{"compound": "atomic Cl adsorbed on Al-terminated D023-ZrAl3(110)", "method": "rev-vdW-DF2", "remark": "this method missed its lab check on binding energies", "harmonic ΔG_ads at 200 °C, 10 Pa [eV]": -3.12, "harmonic ΔG_ads at 300 °C, 10 Pa [eV]": -2.91, "harmonic ΔG_ads at 400 °C, 10 Pa [eV]": -2.71}
{"compound": "SiF3CH3 adsorbate on a Si/Ti-terminated (131) slab of C54-type TiSi2 (bulk axes a < b < c)", "method": "r2SCAN+rVV10//rev-vdW-DF2", "remark": "the same calculation in rev-vdW-DF2 missed its lab check on binding energies", "harmonic ΔG_ads at 200 °C, 10 Pa [eV]": 0.29, "harmonic ΔG_ads at 300 °C, 10 Pa [eV]": 0.52, "harmonic ΔG_ads at 400 °C, 10 Pa [eV]": 0.75}